DFT results

crystal & space group & case & method & remark & result \\
\hline
a 4-atom Sn cluster on α-cristobalite SiO2(101) with 4.9 F per nm² & - & unreacted with the surface & rev-vdW-DF2 & the same calculation in r2SCAN+rVV10 missed its lab check; the flat form isn't level & energy of the heaped or upright form less the flat-lying form 0.00 eV \\
single Cu adatom on bare hexagonal La2O3(0001) & - & without surface reaction & rev-vdW-DF2 & the same calculation in r2SCAN+rVV10 missed its lab check & E$_{bind}$ vs. free atom (> 0 if bound) 1.08 eV \\
D022 Al$_{3}$Nb & - & Strukturbericht D0_22 & LAK & not checked against measurements & S$_{F}$, summed over both spins 3.84 Å⁻²; mean Fermi velocity v$_{F}$ 4.02 ×10⁵ m/s; density of states at the Fermi level 0.151 states/(eV atom) \\
aniline adsorbed on Si(111), with one CH3 on each top Si atom & - & associative (non-dissociative) adsorption at 0.87 nm⁻² & HSE06-D3//r²SCAN+rVV10 & not checked against measurements & adsorption energy E$_{ads}$ (negative = exothermic) -0.45 eV \\
rutile TiO$_{2}$–ZrO$_{2}$ with (100) superlattice ordering & - & 1/3 cation-layer sequence, zero stress, sp. gr. P2 & HSE06 on r²SCAN+rVV10 geometries & not checked against measurements & computed band gap 4.6 eV \\
hydroxylated monoclinic ZrO2(-111), with 4.5 bridging OH per nm², carrying the product of O-H* + Ru(tmm)(CO)3 → O-Ru(CO)3(tmm·H)* & - & H2 adsorbed, 10 Pa gas pressure, 1.33 nm² cell & transition-state theory on r²SCAN+rVV10 & not checked against measurements & base-10 logarithm of the equilibrium fractional coverage of the intact adsorbate at 250 °C, without reactions -8.1 \\
β-Si3N4(0001) with 6.0 OH and 6.0 NH per nm² & - & reaction N-H* + Ru(dmpd)2 → N-Ru(dmpd)* + Hdmpd (Ru(dmpd)2 = bis(2,4-dimethylpentadienyl)ruthenium), 1.50 nm² cell, gas at 10 Pa & transition-state theory on r²SCAN+rVV10 & this method missed its lab check on sticking probabilities; a higher saddle may lie on the way; the slab has a lower form; with estimated vibrations & log10 of the net rate per site in s⁻¹ at 150 °C, ignoring competing reactions -19.0; log10 of the net rate per site in s⁻¹ at 250 °C, ignoring competing reactions -15.6; log10 of the net rate per site in s⁻¹ at 350 °C, ignoring competing reactions -13.2; log10 of the net rate per site in s⁻¹ at 450 °C, ignoring competing reactions -11.5 \\
amorphous InGaZnO4 with 6.9 OH per nm² & - & Si atom (bonded to 2 H and 2 Cl, and to O of the surface) of intact adsorbed SiH2Cl2, coverage 0.86 per nm² & PBEsol ΔSCF on r²SCAN+rVV10 geometries & not checked against measurements; one small patch, and a learned potential made the glass; the surface is metastable, as it has a lower form; at best metastable, as a reacted form is lower & Si 2p3/2 core-electron binding energy shift (ΔCEBE) from Si attached to 2 H and 2 Cl in an isolated SiH$_{2}$Cl$_{2}$ molecule -1.86 eV \\
gas-phase ion-pair formation e⁻ + InMe2(CH2SiMe3) → InMe2⁺ + CH2SiMe3⁻ + e⁻ & - & - & r²SCAN-D4//ωB97X-D3(BJ) & not checked against measurements & thermochemical threshold at 0 K 7.71 eV \\
gaseous TaPhF4 & - & name: tetrafluoro(phenyl)tantalum & binary-encounter-Bethe (BEB) theory on Hartree-Fock orbitals with an ωB97M-V threshold & not checked against measurements; Hartree-Fock's electronic state may differ from DFT's & maximum of the total ionization cross section σ$_{ion}$(E) for electron collisions 18.1 Å²; electron energy at the peak of the ionisation cross section 92 eV \\
isolated system of one neutral germanium atom and one neutral rubidium atom & - & lowest of the calculated electronic states & scalar-relativistic r²SCAN & - & HOMO energy at 2.2 Å -2.83 eV; HOMO energy at 2.4 Å -3.04 eV; HOMO energy at 2.6 Å -3.20 eV \\
H-passivated Ge(100)-2×1 with each dimer atom bonded to one H & - & reaction PCl3 → PCl2* + Cl*, 10 Pa gas pressure, 1.28 nm² cell & transition-state theory on r²SCAN+rVV10 & this method missed its lab check on sticking probabilities; a lower path may exist; a structure isn't fully relaxed; other bonds change too; the product can fall back, so it assumes a further step that takes 1 s; the saddle may be that of another motion; with estimated vibrations & log10 of the net rate per site in s⁻¹ at 150 °C, ignoring competing reactions -21.1; log10 of the net rate per site in s⁻¹ at 250 °C, ignoring competing reactions -17.0; log10 of the net rate per site in s⁻¹ at 350 °C, ignoring competing reactions -14.3; log10 of the net rate per site in s⁻¹ at 450 °C, ignoring competing reactions -13.6 \\
clean p(2×2)-reconstructed Si$_{0.5}$Ge$_{0.5}$(100) surface with asymmetric dimers & - & reaction SiCl4 → SiCl3* + Cl*, 10 Pa gas pressure, 1.22 nm² cell & transition-state theory on optB88-vdW//r²SCAN+rVV10 & r2SCAN+rVV10 missed its lab check on sticking probabilities; a by-product's leaving isn't counted; a lower path may exist; one random arrangement of the alloy; the saddle covers only part of the step; with estimated vibrations & log10 of the net rate per site in s⁻¹ at 150 °C, ignoring competing reactions 1.1; log10 of the net rate per site in s⁻¹ at 250 °C, ignoring competing reactions 1.1; log10 of the net rate per site in s⁻¹ at 350 °C, ignoring competing reactions 1.1; log10 of the net rate per site in s⁻¹ at 450 °C, ignoring competing reactions 0.7 \\
H-covered InN(0001)-2×2 with N adatoms & - & reaction GaCl(g) → GaCl* (adsorption of a growth species), 1.30 nm² cell & RPBE//r²SCAN+rVV10 & not checked against measurements; a bond of the slab itself opens & E$_{ads}$ (negative for exothermic adsorption) -0.99 eV \\
amorphous indium gallium zinc oxide (In:Ga:Zn = 2:1:3 in atomic ratio) with interstitial oxygen & - & at a site where it rests at charge 0 as a peroxide ion, with O bonded to Zn at 2.14 Å, In at 2.27 Å, In at 2.34 Å, and O bonded to Zn at 2.06 Å, Zn at 2.07 Å, Ga at 2.23 Å & DFT-HSE06 & a learned potential made the glass; not checked against measurements, and a related check on crystals missed; a single hole may be bound too weakly; one site in one model; includes a lasting rearrangement of the glass & (2-/-) level's depth below the conduction band minimum 0.66 eV; (2-/-) level relative to the valence band maximum 1.56 eV \\
the gas-phase reaction PH2F → PH2 + F & - & - & a collision-limit estimate on PBE0-D3(BJ) & not checked against measurements & log10 of the upper-bound first-order rate constant (s⁻¹) in the high-pressure limit at 200 °C -32.6; log10 of the upper-bound first-order rate constant (s⁻¹) in the high-pressure limit at 300 °C -24.0; log10 of the upper-bound first-order rate constant (s⁻¹) in the high-pressure limit at 400 °C -17.9 \\
Pca2₁ ZrO$_{2}$ with Gd on 6.25% and Ta on 6.25% of the cation sites & - & fully relaxed at zero stress, one Zr$_{28}$Gd$_{2}$Ta$_{2}$O$_{64}$ special quasirandom structure, uniform switching path that exchanges the polar and spacer layers & r²SCAN+rVV10 & - & mean distance moved by the anions relative to the cations 0.575 Å; effective anion charge averaged over the switching path -1.97 e \\
In-Ga-Zn oxide (amorphous, 5:1:3 metal atomic ratio) & - & Zn atom (bonded to 5 O at 1.99 to 2.20 Å), quenched structure 3, no defects & DFT-r2SCAN & such values missed their lab check; a learned potential made the glass & nuclear quadrupole coupling constant C_Q of ⁶⁷Zn 12.8 MHz; EFG asymmetry parameter η 0.47 \\
Ir(C$_{2}$H$_{4}$)$_{2}$ adsorbed on the Ir (211) facet & - & - & r²SCAN+rVV10//rev-vdW-DF2 & the same calculation in rev-vdW-DF2 missed its lab check & formation energy w.r.t. Ir(s) + CH$_{4}$(g) + H$_{2}$(g) 1.92 eV \\
β-Ga$_{2}$O$_{3}$ & C2/m & ($\mathrm{Be_{Ga}}$ + $\mathrm{Zn_{Ga}}$) complex, charge -1, at a 4-fold site of Ga and a 6-fold site of Ga, C1 symmetry, atom: the defect's Be, with 4 O as neighbours & DFT-r2SCAN & - & largest eigenvalue of the on-site force-constant matrix (all other atoms held fixed) 15.8 eV/Å²; on-site force constant along the intermediate principal axis (all other atoms fixed) 11.7 eV/Å²; on-site force constant along the softest direction (all other atoms fixed) 7.06 eV/Å² \\
gas-phase reaction GaCl2(OPh) → GaCl2 + OPh & - & - & a collision-limit estimate on PBE0-D3(BJ) & not checked against measurements & log10 of the upper-bound first-order rate constant (s⁻¹) in the high-pressure limit at 200 °C -10.8; log10 of the upper-bound first-order rate constant (s⁻¹) in the high-pressure limit at 300 °C -5.5; log10 of the upper-bound first-order rate constant (s⁻¹) in the high-pressure limit at 400 °C -1.8 \\
tetragonal In$_{4}$PbBi$_{3}$ & I4/mcm & relaxed using the r2SCAN functional & r²SCAN + spin-orbit coupling & without dispersion, so weakly bound layers or chains may lie too far apart & Sharvin conductance per unit area through the (001) plane 0.143 ×10¹⁵ S/m²; Sharvin conductance per unit area through the (100) plane 0.239 ×10¹⁵ S/m²; Sharvin conductance per unit area through the (110) plane 0.227 ×10¹⁵ S/m²; Sharvin conductance per unit area through the (101) plane 0.218 ×10¹⁵ S/m²; Sharvin conductance per unit area through the (111) plane 0.216 ×10¹⁵ S/m² \\
C substitutional at the S site of freestanding single-layer 2H-MoS$_{2}$ & - & - & rev-vdW-DF2 & such values missed their lab check & acceptor ionization energy (-/0) 1.32 eV; (-/0) level's depth below the conduction band minimum 0.41 eV; (0/-1) charge transition level relative to the vacuum level -4.84 eV \\
hydrolysis of the Si-Si bond in SiH$_{2}$(OH)-Si(OH)$_{3}$ (a cluster model of silicon) in aqueous solution & - & pure water, 3 explicit water molecules added, via the associative pathway & LC-ωPBE-D3(BJ)/SMD//B3LYP-D4 & this method missed its lab check & Gibbs energy ΔG of the post-reactive complex relative to the reactants at infinite separation (25 °C) -98.1 kJ/mol \\